DFT results

r2SCAN predicts that orthorhombic Ca2Ru3Ir2B4 [Fmmm] has an average Bader charge of Ca of 1.41 e, an average Bader charge of Ru of -0.36 e, an average Bader charge of Ir of -0.58 e and an average Bader charge of B of -0.15 e.

r2SCAN predicts that monoclinic La3Pd4Sn7 [C2/m] has a single-crystal elastic constant C11 of 139 GPa, a single-crystal elastic constant C12 of 56.0 GPa, a single-crystal elastic constant C13 of 60.6 GPa, a single-crystal elastic constant C22 of 132 GPa, a single-crystal elastic constant C23 of 69.6 GPa and a single-crystal elastic constant C33 of 108 GPa.

r2SCAN+rVV10 predicts that monoclinic C9H11NO5 [P21] has an electron occupation of the 2p subshell per nitrogen atom of 3.5 and a DOS-weighted average of E − E_VBM over occupied N 2p states of -4.84 eV.

r2SCAN predicts that Ca3Au7Ge4 [Imm2] has a shear modulus μ of 23.4 GPa, a Young's modulus of 64.7 GPa, a Poisson ratio of 0.38, a D_calc of 10.6 g/cm^3, a bulk modulus (K) of 89.0 GPa and an elastic anisotropy index Aᵁ of 1.1.